DFT results

| Compound | Space group | System | Theory | Remark | net spin moment [μB per atom] | observed |
|---|---|---|---|---|---|---|
| FeNi2Cl6 | - | sheet | GGA-PBEsol | - | 0.89 | - |
| EuO | R3m | - | HSE | not the ground state | 0.00 | EuO (cubic, Fm-3m): saturation moment per atom = 3.5 μB |